r2SCAN+rVV10 gives the (2-1-11) surface of NdYIn2O6 (P31m) (remark: may be polar) a γ_surf of 1.57 J m-2.
r2SCAN+rVV10 predicts that the (100) RbSbTeSe surface (P1) (remark: may be polar) has a γ_surf of 0.27 J m-2.